At the r2SCAN level, rhombohedral Y2Zn16In [R3m] shows an Y 4d electron count per atom (filled states) of 3.0, a normalized first moment of the occupied Y 4d projected density of states about EF of -2.26 eV, a Zn 3d electron count per atom (filled states) of 10, a normalized first moment of the occupied Zn 3d projected density of states about EF of -7.92 eV, an In 5s electron count per atom (filled states) of 1.5 and a normalized first moment of the occupied In 5s projected density of states about EF of -6.47 eV.

According to r2SCAN, LaNi4Sb2 [P42/mnm] has a Sb 5s electron count per atom (filled states) of 1.5, a normalized first moment of the occupied Sb 5s projected density of states about EF of -10.17 eV, a Sb 5p electron count per atom (filled states) of 3.6 and a normalized first moment of the occupied Sb 5p projected density of states about EF of -3.78 eV.

According to r2SCAN+rVV10, triclinic C34H44 [P-1] has a C 2p electron count per atom (filled states) of 3.2, a barycentre of the filled part of the C 2p band referenced to the valence band edge Ev of -5.72 eV, a H 1s electron count per atom (filled states) of 0.7 and a barycentre of the filled part of the H 1s band referenced to the valence band edge Ev of -5.68 eV.

According to r2SCAN, KSbF4 [Pmmn] has a F 2p electron count per atom (filled states) of 5.7 and a barycentre of the filled part of the F 2p band referenced to the valence band edge Ev of -3.46 eV.

At the r2SCAN level, hexagonal MgAs2O6 [P6_3/mcm] shows an As 4s electron count per atom (filled states) of 0.7, a barycentre of the filled part of the As 4s band referenced to the valence band edge Ev of -9.51 eV, an As 4p electron count per atom (filled states) of 1.2, a barycentre of the filled part of the As 4p band referenced to the valence band edge Ev of -5.45 eV, an O 2p electron count per atom (filled states) of 5.0 and a barycentre of the filled part of the O 2p band referenced to the valence band edge Ev of -2.72 eV.

At the r2SCAN level, orthorhombic TaFeNiPt [Pmmm] shows a Pt 5d electron count per atom (filled states) of 8.9 and a normalized first moment of the occupied Pt 5d projected density of states about EF of -4.65 eV.

At the r2SCAN+rVV10 level, monoclinic SrAgBiTe3 [P2_1/m] shows an Ag 4d electron count per atom (filled states) of 9.9, a barycentre of the filled part of the Ag 4d band referenced to the valence band edge Ev of -4.12 eV, a Bi 6s electron count per atom (filled states) of 2.0, a barycentre of the filled part of the Bi 6s band referenced to the valence band edge Ev of -10.89 eV, a Bi 6p electron count per atom (filled states) of 2.5 and a Te 5s electron count per atom (filled states) of 1.9.

According to r2SCAN, tetragonal Y2MnPt3Ge4 [P-4m2] has an Y 4d electron count per atom (filled states) of 2.0, a normalized first moment of the occupied Y 4d projected density of states about EF of -2.74 eV, a Mn 3d electron count per atom (filled states) of 5.6, a normalized first moment of the occupied Mn 3d projected density of states about EF of -3.17 eV, a Pt 5d electron count per atom (filled states) of 9.0 and a normalized first moment of the occupied Pt 5d projected density of states about EF of -4.09 eV.